Computed values

RPBE on rescaled r²SCAN geometries predicts that the V_Al–He complex in cubic Ni-Al compound NiAl (Pm-3m, No. 221) (He with 7 Al and 7 Ni neighbors, one Ni leaving its site to form the antisite Ni_Al) (remark: not checked against measurements; the lone vacancy reconstructs, with one Ni atom moved from its own site to a site of Al) has a ZPE-uncorrected E_bind(He_i–vacancy) with attraction taken as positive of 2.87 eV and a He–vacancy binding energy (relative to interstitial He, positive for attraction, with r2SCAN ZPE correction) of 2.87 eV.
RPBE on rescaled r²SCAN geometries predicts that the V_Al–He complex in tetragonal Nb-Al compound NbAl3 (I4/mmm, No. 139) (symmetry-distinct Al site of lowest energy, 4 He–Nb and 8 He–Al contacts) (remark: not checked against measurements) has a ZPE-uncorrected E_bind(He_i–vacancy) with attraction taken as positive of 2.23 eV and a He–vacancy binding energy (relative to interstitial He, positive for attraction, with r2SCAN ZPE correction) of 2.28 eV.
r2SCAN predicts that the V_Si–He complex in orthorhombic nickel silicide (Ni2Si) (Pnma, No. 62) (He in 10-fold Ni coordination) (remark: not checked against measurements) has a ZPE-uncorrected E_bind(He_i–vacancy) with attraction taken as positive of 2.68 eV and a ZPE-corrected binding energy of interstitial helium to the vacancy (positive for attraction) of 2.72 eV.
r2SCAN gives He trapped at a vacancy of Al in Ti2AlC (P63/mmc) (He next to 3 Ti) (remark: not checked against measurements) a ZPE-uncorrected E_bind(He_i–vacancy) with attraction taken as positive of 1.81 eV and a ZPE-corrected binding energy of interstitial helium to the vacancy (positive for attraction) of 1.82 eV.
r2SCAN predicts that the V_Co–He complex in cubic cobalt silicide (CoSi2) (Fm-3m, No. 225) (He with 8 Si and 5 Co neighbors) (remark: not checked against measurements; a site further from the vacancy may bind it more) has a ZPE-uncorrected E_bind(He_i–vacancy) with attraction taken as positive of -0.03 eV and a ZPE-corrected binding energy of interstitial helium to the vacancy (positive for attraction) of -0.03 eV.